{"formula": "CaCrNiAs2", "sg": "No. 119", "case": "substitutional tungsten impurity at the chromium site, site fraction 1/5", "xc": "r2SCAN", "remark": "doubtful", "unit-cell parameter a [angstrom]": 3.886, "c [angstrom]": 12.27, "average of the 4 shortest interatomic distances from the doping site [angstrom]": 2.409, "relative change in volume per atom [%]": 1.292}
{"formula": "CuHg2GaTe4", "sg": "No. 121", "xc": "r2SCAN", "unit-cell parameter a [angstrom]": 6.261, "c [angstrom]": 12.74}
{"formula": "Pb3CdSeTe3", "sg": "No. 8", "xc": "HSE06", "unit-cell parameter a [angstrom]": 14.78, "length of lattice vector b [angstrom]": 4.431, "c [angstrom]": 7.930, "density [g/cc]": 7.724, "average nearest-neighbor distance ⟨dNN⟩ [angstrom]": 2.991, "∠(a, c) of the conventional cell [deg]": 98.10}
{"formula": "YAg4Al8", "sg": "C2/m", "xc": "r2SCAN", "unit-cell parameter a [angstrom]": 10.60, "length of lattice vector b [angstrom]": 9.089, "c [angstrom]": 5.454}
{"formula": "Ga3AlN2As2", "sg": "No. 156", "xc": "PBEsol", "unit-cell parameter a [angstrom]": 3.543, "c [angstrom]": 12.02}
{"formula": "Li2MnTeO6", "sg": "No. 5", "xc": "r2SCAN", "unit-cell parameter a [angstrom]": 5.142, "length of lattice vector b [angstrom]": 8.566, "c [angstrom]": 5.251}
{"formula": "high-pressure hexagonal lithium carbonate", "xc": "HSE06", "unit-cell parameter a [angstrom]": 4.590, "c [angstrom]": 5.324}
{"formula": "V2NAs", "sg": "No. 194", "case": "substitutional tin impurity at the vanadium site, site fraction 1/16", "xc": "r2SCAN", "unit-cell parameter a [angstrom]": 3.123, "c [angstrom]": 11.54, "average of the 3 shortest interatomic distances from the doping site [angstrom]": 2.390, "relative change in volume per atom [%]": 4.805}
{"formula": "Ni2B", "sg": "I4/mcm", "case": "Rh substituting for Ni, 1 in 16", "xc": "r2SCAN", "unit-cell parameter a [angstrom]": 4.959, "c [angstrom]": 4.252, "average of the 15 shortest interatomic distances from the doping site [angstrom]": 2.496, "relative change in volume per atom [%]": 2.200}
{"formula": "NbIr7", "sg": "No. 225", "xc": "r2SCAN", "unit-cell parameter a [angstrom]": 7.745}
{"formula": "Li3VS3Se", "sg": "No. 160", "xc": "r2SCAN", "remark": "doubtful: two programs disagree under PBEsol", "unit-cell parameter a [angstrom]": 8.561, "c [angstrom]": 10.06}
{"formula": "LaLuO2Te", "sg": "No. 107", "xc": "HSE06", "unit-cell parameter a [angstrom]": 3.981, "c [angstrom]": 12.76, "density [g/cc]": 7.774, "average nearest-neighbor distance ⟨dNN⟩ [angstrom]": 2.500, "average distance from Lu to its 4 nearest neighbors [angstrom]": 2.219}
{"formula": "Ta2MnSe4", "sg": "No. 2", "xc": "PBEsol", "unit-cell parameter a [angstrom]": 3.422, "length of lattice vector b [angstrom]": 6.267, "c [angstrom]": 7.107}
{"formula": "AlMo6", "sg": "C2/m", "xc": "r2SCAN", "unit-cell parameter a [angstrom]": 7.688, "length of lattice vector b [angstrom]": 4.439, "c [angstrom]": 6.865, "density [g/cc]": 9.211, "average nearest-neighbor distance ⟨dNN⟩ [angstrom]": 2.653, "average distance from Al to its 8 nearest neighbors [angstrom]": 2.750}
{"formula": "HfZr5N5", "sg": "No. 2", "case": "substitutional molybdenum impurity at the zirconium site (site 3 of 3), site fraction 1/15", "xc": "r2SCAN", "unit-cell parameter a [angstrom]": 4.571, "length of lattice vector b [angstrom]": 5.598, "c [angstrom]": 6.427, "average of the 5 shortest interatomic distances from the doping site [angstrom]": 2.288, "relative change in volume per atom [%]": -1.121}
{"formula": "M-fergusonite lutetium niobate", "case": "substitutional ruthenium impurity at the niobium site, Ru doping level: 12.5%", "xc": "HSE06", "unit-cell parameter a [angstrom]": 6.945, "length of lattice vector b [angstrom]": 10.86, "c [angstrom]": 5.021, "average of the 4 shortest interatomic distances from the doping site [angstrom]": 1.849, "relative change in volume per atom [%]": -0.398}